compound  symmetry  case  theory  remark  result
HZO (HfZrO4)  P2_1, #4  lithium replacing zirconium, atomically ordered alloy  r2SCAN with HSE06 band edges  -  ZPL (e⁻ capture at q = -1) 3.91 eV
MgZnSe2  P-4m2  interstitial Co, an ordered alloy  DD-RSH-CAM  a lower state may be missing; this method missed its lab check on levels  ZPL for capture of a valence-band hole (initial charge state +1) 2.38 eV; d_FC (hole capture, initial charge state +1) 0.48 eV; mean phonon energy of the q → q + 1 hole-capture transition with q = +1 30 meV; lower limit of the Huang-Rhys parameter for hole capture at q = +1 16.1; classical activation energy for non-radiative capture of a hole by the defect with charge +1 1.87 eV; free-to-bound emission peak (radiative hole capture, initial q = +1) 1.90 eV
MgZn3Se4  P-43m, #215  antimony replacing selenium, atomically ordered alloy  HSE06  not checked against measurements  ZPL (e⁻ capture at q = 0) 1.33 eV; lattice reorganization energy λ (e⁻ capture, initial q = 0) 0.48 eV; average phonon energy ⟨ħω⟩ for electron trapping at a defect of charge 0 27 meV; lower bound on the HR factor for electron capture at charge 0 18.1; classical barrier for nonradiative electron capture in the 0 charge state 0.37 eV; emission peak energy for radiative electron capture in charge state 0 0.85 eV